Simulation summary

crystal & space group & system & theory & calculated band gap [eV] \\
\hline
Rb2Li2TeSe & Imma & -1% uniaxial strain along [001] & GGA-PBEsol & 2.27 \\
YbNi2Si2 & I4/mmm & -0.75% biaxial strain in the (100) plane & r²SCAN & 0.00 \\
NbReB2 & Amm2 & - & HSEsol & 0.00 \\
Na3HF2 & Immm & - & HLE16 & 6.46 \\